Calculated properties

* TiIrPtNi [Pmmm]: MACE-MPA-0 (machine-learned potential) compression modulus 254 GPa
* tetragonal Ga4Sc3HfSb4 [I4mm, No. 107]: r2SCAN near-Fermi-level density of states (DOS, window half-width ≈ 0.4 eV) 0.402 states/eV per atom
* ZrRhPdAu [Pmmm], -0.8% uniaxial strain along [010]: LDA near-Fermi-level density of states (DOS, window half-width ≈ 0.2 eV) 0.193 states/eV per atom, mean Fermi velocity ⟨vF⟩ 3.589 10⁵ m/s
* RuCu2 [Cmcm]: MACE-MPA-0 (machine-learned potential) Voigt–Reuss–Hill shear modulus 53.96 GPa, E_VRH 147.2 GPa, Poisson's ratio (Voigt–Reuss–Hill average) 0.364, isotropic aggregate VP 5.037 km/s, transverse elastic wave velocity in the polycrystal 2.327 km/s, ΘD (elastic) 334.8 K